Simulation summary

compound, system, functional, remark, result
bare Rh(111), "surface Rh atom (bonded to 9 Rh, and to C of the adsorbate; 0.1 Å above the adsorbate-free surface's top heavy atom) beside the adsorbed product of the step SiMe3* → SiMe2* + Me* (earlier: SiMe3(NMe2) dissociates at its bond to NMe2), coverage 1.01 per nm²", r2SCAN ΔSCF on r2SCAN+rVV10 geometries, "its lab check passed, but had no case like this; the product may have lower forms", "core-level Rh 3d5/2 binding energy (from the Fermi level, calibrated to one measured line) 307.12 eV; core-level Rh 3d5/2 binding-energy shift (relative to the substrate's own line) -0.10 eV; initial-state part of the Rh 3d5/2 shift (relative to the substrate's own line) -0.33 eV; final-state (screening) part of the Rh 3d5/2 shift (relative to the substrate's own line) 0.23 eV"
a single Bi adatom at a close-packed step of Nb(110), -, transition-state theory on PBEsol, the same calculation in r2SCAN+rVV10 missed its lab check on barriers, rate per path of hopping along the step's foot (25 °C) 16000 s⁻¹; rate per path of hopping along the step's foot (100 °C) 640000 s⁻¹; rate per path of hopping along the step's foot (250 °C) 4.3e+07 s⁻¹; rate per path of hopping along the step's foot (400 °C) 4.4e+08 s⁻¹